Computed values

H-covered 4H-SiC(000-1) with bilayer steps, apart from the reacting sites, reaction Br* + H* → HBr(g) (recombinative desorption) at an atom of a step's edge and a top atom bonded to it (Si-Br and C-H), in-plane supercell area 2.62 nm² / r2SCAN+rVV10 (remark: not checked against measurements) / reaction energy including product desorption: 3.93 eV / ΔE(ads. products), pre-desorption reaction energy: 3.54 eV / desorption energy of the volatile product: 0.39 eV
bare Ru(0001) surface, reaction Ru(tmm)(CO)3 → C7H5O3Ru* + H* (by C-H scission; Ru(tmm)(CO)3 = tricarbonyl(trimethylenemethane)ruthenium) at a full inhibitor layer of pivalic acid (bound by tBuCOOH → C5H9O2* + ½ H2; 3.8 per nm²), less one molecule per cell,, in-plane cell area 1.57 nm² / rev-vdW-DF2//r2SCAN+rVV10 (remark: not checked against measurements; the inhibitors move aside, over an unknown barrier) / reaction energy with the products still adsorbed, referenced to the separated reactants: -0.48 eV
SiH(CH3)2(ads) → Si(CH3)2(ads) + H(ads) on the W(110) surface / rev-vdW-DF2 (remark: not checked against measurements) / energy change of the surface reaction, each species adsorbed on its own: -0.17 eV
the reaction Al(CH3CH(CH2)CH3)2(Cp)* → Al(CH3CH(CH2)CH3)(Cp)* + CH3CH(CH2)CH3* on Al-terminated γ-TiAl(110) / r2SCAN+rVV10//rev-vdW-DF2 (remark: this method puts whole depositions too far uphill; the slab's lower magnetic state isn't used) / energy change of the surface reaction, each species adsorbed on its own: -0.52 eV
amorphous SiO2 with 4.1 OH per nm², reaction O-H* + MoCp2H2 → O-MoH(C5H5)2* + H2 (MoCp2H2 = bis(cyclopentadienyl)dihydridomolybdenum) at a full inhibitor layer of (dimethylamino)trimethylsilane (bound by SiMe3(NMe2) + H* → SiC3H9* + C2H7N; 2.8 per nm²), 1.45 nm² cell / r2SCAN+rVV10 (remark: not checked against measurements; one patch of a glass that a learned potential made; the slab has a lower form) / reaction energy with the products still adsorbed, referenced to the separated reactants: 1.72 eV / net reaction energy with reactants and products at infinite separation: 1.55 eV
a-Si3N4 with 4.3 NH2/nm² and 4.3 NH/nm², reaction N-[C3H7Cl2Si]* + HfCl4 → N-HfCl3* + [C3H7Cl2Si]Cl at a full inhibitor layer of trichloro(propyl)silane (bound by Si(nPr)Cl3 + H* → SiC3H7Cl2* + HCl; 2.6 per nm²), in-plane cell area 1.16 nm² / rev-vdW-DF2//r2SCAN+rVV10 (remark: not checked against measurements; its edge-sharing tetrahedra may be unusually reactive; one patch of a glass that a learned potential made; the slab has a lower form) / reaction energy with the products still adsorbed, referenced to the separated reactants: 0.46 eV / net reaction energy with reactants and products at infinite separation: 0.95 eV
BN(a) → B(a) + N(a) dissociation step on the Al/Ir-terminated IrAl(110) facet / rev-vdW-DF2 (remark: not checked against measurements) / energy change of the surface reaction, each species adsorbed on its own: 0.68 eV
SiHF(ads) → SiF(ads) + H(ads) on the Mo(110) surface / rev-vdW-DF2 (remark: not checked against measurements) / energy change of the surface reaction, each species adsorbed on its own: -0.44 eV
SiCl3F* → SiCl2F* + Cl* step on the Si-terminated RhSi(011) slab (MnP prototype, axes b < a < c) / rev-vdW-DF2 (remark: not checked against measurements) / energy change of the surface reaction, each species adsorbed on its own: -1.30 eV
amorphous Si2N2O, reaction Si-N + HF → Si-F + H-N of one molecule with one Si-N bond, at one 1.75 Å bond picked as typical, with the attacked Si bonded to 2 O and 2 N, and the leaving N to 3 Si at angles of 131° and 132° to the bond / rev-vdW-DF2 on r2SCAN+rVV10 geometries (remark: the same calculation in r2SCAN+rVV10 missed its lab check on reaction energies; a learned potential made the glass) / net reaction energy E_rxn (reference: molecule in vacuum and empty glass matrix, negative values favorable): 0.08 eV
the reaction AlH2(CH3)* → AlH2* + CH3* on Al/Co-terminated CoAl(110) / r2SCAN+rVV10//rev-vdW-DF2 (remark: this method puts whole depositions too far uphill; the slab's lower magnetic state isn't used) / energy change of the surface reaction, each species adsorbed on its own: 0.59 eV
OH-terminated amorphous TiO2 (4.1 OH nm⁻²), reaction C4H12NOSi* + H2O → C4H13NOSi + OH* at a full inhibitor layer of bis(dimethylamino)dimethylsilane (bound by SiMe2(NMe2)2 + H* → SiC4H12N* + C2H7N; 2.0 per nm²), in-plane cell area 1.46 nm² / rev-vdW-DF2//r2SCAN+rVV10 (remark: r2SCAN+rVV10 missed its lab check on layers' densities and losses; one patch of a glass that a learned potential made) / reaction energy with the products still adsorbed, referenced to the separated reactants: -0.38 eV / net reaction energy with reactants and products at infinite separation: 0.96 eV / ΔE_des (gaseous product): 1.34 eV
TiN(100) (clean surface), reaction [C6H13S]* + MoCl5 → Cl* + [C6H13S]MoCl4 at a full inhibitor layer of hexanethiol (bound by HexSH → C6H13S* + ½ H2; 5.6 per nm²), in-plane cell area 1.78 nm² / rev-vdW-DF2//r2SCAN+rVV10 (remark: not checked against measurements) / net reaction energy with reactants and products at infinite separation: 0.41 eV
OSG network (SiCOH) of composition Si32C16O48H32 whose bridging units are 25% CH2, reaction Si-O + H2O → Si-OH + H-O of one molecule with one Si-O bond, scission of a representative 1.63 Å bond, with 2 O and 2 C around the attacked silicon and 2 Si subtending 145° at the leaving oxygen / r2SCAN+rVV10 (remark: this method missed its lab check on reaction energies; the glass is a bond-switching model) / net reaction energy E_rxn (reference: molecule in vacuum and empty glass matrix, negative values favorable): 0.81 eV
dissociation of CHNH2* into CNH2* and H* on the Si-terminated HfSi(210) surface (lattice parameters b < c < a) / optB88-vdW//rev-vdW-DF2 (remark: not checked against measurements) / energy change of the surface reaction, each species adsorbed on its own: 0.44 eV
decomposition of adsorbed CH2NC to adsorbed CH2 and adsorbed CN on the Cu(111) surface / RPBE//rev-vdW-DF2 (remark: not checked against measurements) / energy change of the surface reaction, each species adsorbed on its own: 0.50 eV
the reaction AlH* → Al* + H* on Al/Ni-terminated NiAl(110) / RPBE//rev-vdW-DF2 (remark: this method puts whole depositions too far uphill) / energy change of the surface reaction, each species adsorbed on its own: 0.43 eV
step in which adsorbed MoBr4 and adsorbed SiI3 react to give adsorbed MoBr3 and adsorbed SiBrI3 on Si-terminated tetragonal MoSi2(112) / optB88-vdW//rev-vdW-DF2 (remark: this method puts whole depositions too far uphill) / energy change of the surface reaction, each species adsorbed on its own: -0.31 eV
OH-terminated amorphous Al2O3 (7.2 OH nm⁻²), reaction O-[C4H12NSi]* + Ru(EtCp)2 → O-Ru(EtCp)* + [C4H12NSi]EtCp (Ru(EtCp)2 = bis(ethylcyclopentadienyl)ruthenium) at a full inhibitor layer of bis(dimethylamino)dimethylsilane (bound by SiMe2(NMe2)2 + H* → SiC4H12N* + C2H7N; 1.8 per nm²), less one molecule per cell,, in-plane cell area 1.11 nm² / r2SCAN+rVV10 (remark: not checked against measurements; one patch of a glass that a learned potential made; the slab has a lower form) / reaction energy with the products still adsorbed, referenced to the separated reactants: 3.02 eV / net reaction energy with reactants and products at infinite separation: 3.89 eV
the reaction SiH3CH3* → CH3* + SiH3* on Ni/Si-terminated NiSi(111) / optB88-vdW//rev-vdW-DF2 (remark: not checked against measurements) / energy change of the surface reaction, each species adsorbed on its own: -1.20 eV
dimerized Si(100)-(2×1) surface saturated with one H atom per dimer atom, reaction [C4H9O3P]H* + HfCl4 → [C4H9O3P]HfCl3* + HCl at a full inhibitor layer of butylphosphonic acid (bound by BuPO3H2 + H* → PC4H10O3* + H2; 5.1 per nm²), less one molecule per cell,, in-plane cell area 1.18 nm² / optB88-vdW//r2SCAN+rVV10 (remark: not checked against measurements) / net reaction energy with reactants and products at infinite separation: 0.29 eV
cyclo[CH2CH2CH2CH2CH2CH]* → cyclo[CH2CH2CH2CH2CHCH]* + H* on Si-terminated tetragonal WSi2(112) / RPBE//rev-vdW-DF2 (remark: not checked against measurements) / energy change of the surface reaction, each species adsorbed on its own: 0.28 eV
reaction AlI3* + RhCl3* → AlClI3* + RhCl2* on the Al/Rh-terminated RhAl(110) surface / optB88-vdW//rev-vdW-DF2 (remark: this method puts whole depositions too far uphill) / energy change of the surface reaction, each species adsorbed on its own: -0.57 eV
HfSiO4 in non-crystalline form, reaction Hf-O + NH3 → Hf-NH2 + H-O of one molecule with one Hf-O bond, for one representative 2.16 Å Hf–O bond, attacked Hf coordinated by 7 O, leaving O by 3 Hf, at 90° and 147° to the breaking bond / r2SCAN on r2SCAN+rVV10 geometries (remark: the same calculation in r2SCAN+rVV10 missed its lab check on reaction energies; a learned potential made the glass; other bonds change too; the search is unsure in glasses with a metal; the attacked bond doesn't fully break) / net reaction energy E_rxn (reference: molecule in vacuum and empty glass matrix, negative values favorable): 0.80 eV